First-principles data

[r2SCAN meta-GGA] intermetallic Sc₃AgAl in Cmcm: calculated energy band gap = 0.0 eV
[r2SCAN meta-GGA] zeta-Ti₄N₃: cell volume per atom = 11 Å³ per atom
[r2SCAN meta-GGA] cesium nickel hafnium sulfide (CsNiHfS₃) in Cmcm: d_NN(Ni–S) = 2.26 Å, d_NN(Hf–S) = 2.57 Å, d_NN(Cs–S) = 3.48 Å
[r2SCAN meta-GGA] intermetallic Tb₅NiPb₃ in P6₃/mcm: principal EFG component V_zz at the Ni site = -2.12 ×10²¹ V/m², asymmetry parameter of the electric field gradient at Ni = 0.00, size of the Ni NMR quadrupolar coupling C_Q = 8.31 MHz, highest zero-field quadrupole resonance frequency of the Ni nuclei = 4.15 MHz, principal EFG component V_zz at the Pb site = 29.9 ×10²¹ V/m², asymmetry parameter of the electric field gradient at Pb = 0.31
[r2SCAN meta-GGA] rubidium sodium osmium oxide (RbNaOs₂O₈) in C2/m: cohesive energy including spin-orbit coupling = 4.67 eV per atom
[r2SCAN+rVV10] C12H10ClF3O3 in P-1: principal EFG component V_zz at the Cl site = 36.3 ×10²¹ V/m², asymmetry parameter of the electric field gradient at Cl = 0.16, size of the Cl NMR quadrupolar coupling C_Q = 71.8 MHz, highest zero-field quadrupole resonance frequency of the Cl nuclei = 36.1 MHz
[r2SCAN meta-GGA] intermetallic CaNiRh₂Ga₄ in R3̄m: size of the Ni NMR quadrupolar coupling C_Q = 2.46 MHz, highest zero-field quadrupole resonance frequency of the Ni nuclei = 1.23 MHz, principal EFG component V_zz at the Rh site = -0.82 ×10²¹ V/m², asymmetry parameter of the electric field gradient at Rh = 0.00
[r2SCAN meta-GGA] nickel manganese telluride (NiMnTe) in F4̄3m: saturation magnetization = 1.08 T, spin polarisation at the Fermi level = 63 %